Simulation summary

B on Ru's site in amorphous Ru50Ta50, mean over sites by PBEsol on r2SCAN geometries (remark: not checked against measurements; a learned potential made the glass; only 2 sites gave a value; sites were chosen for an easy hop of the host's atom) → jump barrier into an adjacent ruthenium vacancy 1.33 eV